Computed values

With r2SCAN on r2SCAN+rVV10 geometries, we obtain for one Ar atom in amorphous HfAl2O5 (at one cell's bottleneck, in a ring of 4 Al, 1 Hf and 5 O atoms, centred 1.89 Å from the nearest atom of the undisturbed glass, closest contact Ar to Al 2.35 Å) (remark: not checked against measurements; a learned potential made the glass; bonds of the glass change; one of the path's saddles is unconfirmed, so the barrier may be too low) a barrier to permeation (highest point of the easiest path through the glass, relative to the free gas) of 5.22 eV and a barrier to diffusion (highest point of the easiest path through the glass, relative to the lowest site) of 3.84 eV.
Calculations on an O atom (bonded to 2 Ga and 1 Zn; 3.56 Å from the defect) at interstitial H (charge +1; as a hydroxyl; nearest metals Zn at 2.5 Å, Ga at 2.5 Å, Ga at 2.6 Å, Zn at 2.6 Å and Ga at 2.7 Å) in amorphous In-Ga-Zn oxide (In:Ga:Zn = 1:4:1) with LAK on r2SCAN geometries (remark: such values missed their lab check; a learned potential made the glass) yield a quadrupole coupling C_Q of ¹⁷O of 6.07 MHz.